{"formula": "bond-breaking step H2O* → OH* + H* on chlorine-precovered ruthenium (0001), 6.9 Cl nm⁻²", "case": "surface cell area 1.02 nm²", "xc": "optB88-vdW//rev-vdW-DF2", "remark": "the same calculation in rev-vdW-DF2 missed its lab check on clean surfaces' barriers", "barrier height from the adsorbed reactant to the transition state [eV]": 1.39, "reverse activation energy relative to the separately adsorbed products [eV]": 0.72, "ETS − E(gas-phase reactant) [eV]": 0.62, "ΔETS relative to the clean surface (gas-phase reference for both) [eV]": 0.39}
{"formula": "the reaction Al(Me-amd)(C2H5)* → Al(C2H5)* + Me-amd* on Al-terminated NiAl(100)", "case": "Me-amd: N,N'-dimethylacetamidinate", "xc": "r²SCAN+rVV10//rev-vdW-DF2", "remark": "the same calculation in rev-vdW-DF2 missed its lab check", "barrier height from the adsorbed reactant to the transition state [eV]": 0.89}
{"formula": "reaction cyclo[CH(SiI2)CHCHCHCH]* → cyclo[CH(SiI)CHCHCHCH]* + I* on Si-terminated Mo5Si3(110)", "xc": "rev-vdW-DF2", "remark": "this method missed its lab check; only an estimate, as no saddle converged", "barrier height from the adsorbed reactant to the transition state [eV]": 0.22}
{"formula": "decomposition of SiH3N(CH3)2* to SiH2N(CH3)2* + H* over Co/Si-terminated CoSi(100) in the presence of coadsorbed N(CH3)2 (3.4 nm⁻²)", "case": "surface cell area 1.17 nm²", "xc": "optB88-vdW//rev-vdW-DF2", "remark": "the same calculation in rev-vdW-DF2 missed its lab check on clean surfaces' barriers; the layer rearranges into a higher form than its reference, and a lower one may exist; it may split as it lands", "barrier height from the adsorbed reactant to the transition state [eV]": 0.08}
{"formula": "the reaction CH3OH* → CH2OH* + H* on Rh(111) precovered with 1.9 (Cp) per nm²", "case": "1.57 nm² cell", "xc": "RPBE//rev-vdW-DF2", "barrier height from the adsorbed reactant to the transition state [eV]": 0.98, "reverse activation energy relative to the separately adsorbed products [eV]": 0.70}
{"formula": "adsorbed SiF2N(CH3)2 splitting into adsorbed N(CH3)2 and SiF2 on tetragonal MoSi2(110) with Mo/Si termination", "xc": "optB88-vdW//rev-vdW-DF2", "remark": "the same calculation in rev-vdW-DF2 missed its lab check", "barrier height from the adsorbed reactant to the transition state [eV]": 0.95}
{"formula": "CH3CH2C* → CH3CHC* + H* on θ-CuAl2(101) (Al/Cu-terminated)", "xc": "optB88-vdW//rev-vdW-DF2", "remark": "the same calculation in rev-vdW-DF2 missed its lab check", "barrier height from the adsorbed reactant to the transition state [eV]": 1.04}
{"formula": "*IrCl(CO)3 → *Ir(CO)3 + *Cl on C2H5*-precovered Ir(111), 3.9 C2H5* nm⁻²", "case": "surface cell area 1.03 nm²", "xc": "optB88-vdW//rev-vdW-DF2", "remark": "the same calculation in rev-vdW-DF2 missed its lab check on clean surfaces' barriers; the layer rearranges into a higher form than its reference, and a lower one may exist; an adsorbed state may be short-lived; it may split as it lands; the saddle has no imaginary mode on a rigid slab", "barrier height from the adsorbed reactant to the transition state [eV]": 0.29}
{"formula": "reaction RuF5* → RuF4* + F* on Al-terminated RuAl(100) precovered with 2.8 CH3CH(CH2)CH3 per nm²", "case": "surface cell area 1.07 nm²", "xc": "rev-vdW-DF2", "remark": "this method missed its lab check on clean surfaces' barriers; it may split as it lands", "barrier height from the adsorbed reactant to the transition state [eV]": 0.69}
{"formula": "the reaction Mo(NH3)Br* → Mo(HBr)(NH2)* on Mo/N-terminated β-Mo2N(001)", "xc": "rev-vdW-DF2", "remark": "this method missed its lab check; the path's real top is probably higher; only an estimate, as no saddle converged", "barrier height from the adsorbed reactant to the transition state [eV]": 2.59}
{"formula": "CH3NCH2(a) → CH3NCH(a) + H(a) on the Ni(111) facet", "xc": "r²SCAN+rVV10//rev-vdW-DF2", "remark": "the same calculation in rev-vdW-DF2 missed its lab check", "barrier height from the adsorbed reactant to the transition state [eV]": 0.16, "ETS − E(gas-phase reactant) [eV]": -1.35}
{"formula": "the reaction HI* → H* + I* on Mo(110) precovered with 1.7 C6H6 per nm²", "case": "1.75 nm² cell", "xc": "optB88-vdW//rev-vdW-DF2", "remark": "the same calculation in rev-vdW-DF2 missed its lab check on clean surfaces' barriers", "barrier height from the adsorbed reactant to the transition state [eV]": 0.03, "reverse activation energy relative to the separately adsorbed products [eV]": 2.53}
{"formula": "CH3NCH(a) → CH2NCH(a) + H(a) on the Pt(111) facet", "xc": "optB88-vdW//rev-vdW-DF2", "remark": "the same calculation in rev-vdW-DF2 missed its lab check", "barrier height from the adsorbed reactant to the transition state [eV]": 0.94}
{"formula": "the reaction SiH2F* → SiHF* + H* on Si-terminated HfSi(210) (axes b < c < a)", "xc": "rev-vdW-DF2", "remark": "this method missed its lab check", "barrier height from the adsorbed reactant to the transition state [eV]": 0.26}
{"formula": "the reaction CHNH* → CH* + NH* on Al-terminated D023-ZrAl3(110)", "xc": "r²SCAN+rVV10//rev-vdW-DF2", "remark": "the same calculation in rev-vdW-DF2 missed its lab check", "barrier height from the adsorbed reactant to the transition state [eV]": 0.77}
{"formula": "Ni adatom formation via Ni(CH3C(O)CHC(CH2)O)* → Ni* + CH3C(O)CHC(CH2)O* on the Al-terminated (10-11) face of Ni2Al3", "xc": "r²SCAN+rVV10//rev-vdW-DF2", "remark": "the same calculation in rev-vdW-DF2 missed its lab check; the saddle is mainly another motion than the bond's breaking", "barrier height from the adsorbed reactant to the transition state [eV]": 1.02}